Simulation summary

formula & space group & case & theory & volume [Å³ per atom] \\
\hline
ordered MoS$_{0.5}$Se$_{0.5}$Te & P3m1, no. 156 & under biaxial strain of +1% in the (0001) plane & r2SCAN+rVV10 & 23 \\
Au$_2$AlSn & P$\bar{6}$m2 & - & PW91 & 21 \\